Simulation summary

monoclinic Ga2AlTe3 [C2/m], -1.2% [010] uniaxial strain by rVV10 -> E_strained − E_unstrained 0.794 meV atom⁻¹, uniaxial tensile stress (negative in compression) -0.678 GPa
rhombohedral BaTiO3, (10-10)-plane biaxial strain: +3% by r2SCAN meta-GGA -> E_strained − E_unstrained 12.71 meV atom⁻¹, average of the two in-plane principal stresses (tension taken as positive) 5.225 GPa
monoclinic KHS [P2_1/m], (001)-plane biaxial strain: -2.4% by PBEsol+D3 -> E_strained − E_unstrained 3.855 meV atom⁻¹, average of the two in-plane principal stresses (tension taken as positive) -1.165 GPa
tetragonal ordered Cd0.25Hg0.75Te [I-42m], under +4.5% shear between [001] and [110] by GGA-PBEsol -> E_strained − E_unstrained 4.405 meV atom⁻¹, shear stress σ_s 0.929 GPa
monoclinic Li3TaO4 [C2/m], +2% equibiaxial strain in (001), other strain components zero by GGA-PBEsol -> E_strained − E_unstrained 5.686 meV atom⁻¹, average of the two in-plane principal stresses (tension taken as positive) 4.681 GPa
Zn3Al [C2/m], -2% biaxial strain in the (010) plane by HSE06 hybrid DFT (remark: doubtful: the k-mesh, or the interpolation on it, may be too coarse) -> E_strained − E_unstrained 3.131 meV atom⁻¹, average of the two in-plane principal stresses (tension taken as positive) -1.119 GPa
tetragonal Cu2InGaS4 [I-4], under +1.8% shear between [001] and [110] by r²SCAN+D3(BJ)-ATM -> E_strained − E_unstrained 0.904 meV atom⁻¹, shear stress σ_s 0.819 GPa
cubic Li2O [Fm-3m], under +6.75% shear between [001] and [110] by r²SCAN+D3(BJ) -> E_strained − E_unstrained 7.663 meV atom⁻¹, shear stress σ_s 4.682 GPa